Calculated properties

According to HSE06, the (Si_Hf + Mg_Hf) complex in ferroelectric orthorhombic HfO2 (charge -1, spin 1/2, about C1 symmetry, nucleus: Hf with 7 O at 2.05 to 2.32 Å, 3.45 Å from the atom with the most spin) (remark: this charge is never the stable one; the electron may be partly the host's own) has a Voronoi spin population of the atom of -0.001 electrons and a d contribution to the site's PAW-sphere spin magnetisation of -0.001 electrons.